Calculated properties

Calculations on LaRhCuGe2 (space group I-4m2) with r2SCAN meta-GGA yield a shear elastic modulus of 41.5 GPa, a Young's modulus (Y) of 111 GPa, a ν of 0.34, a volumetric mass density of 8.07 g/cc, a B of 113 GPa and an elastic anisotropy (universal index) of 0.29.
Calculations on CaV2Ga4 (space group I4/mmm) with r2SCAN meta-GGA yield an ω_p of 1.94 eV, a √⟨v_F²⟩ of 3.64 ×10⁵ m/s, a product of resistivity and mean free path of 51.9 ×10⁻¹⁶ Ω m², a smallest principal plasma frequency of 1.58 eV, an ω_p,max of 2.51 eV and a ρλ along the most favorable axis of 31.5 ×10⁻¹⁶ Ω m².